{"formula": "CdZnSnO4", "sg": "#51", "xc": "MACE-MPA-0 (machine-learned potential)", "lowest zone-center optical phonon frequency (negative if imaginary) [1/cm]": 50.18}
{"formula": "BaMgBi2", "sg": "#139", "xc": "SevenNet-0 (machine-learned potential)", "heat of formation [eV/atom]": -0.68}